Calculations on the (001) face of Au2Sn in I4/mmm, no. 139 (t_film = 12.7 Å) with r2SCAN yield a surface energy γ of 0.97 J m⁻².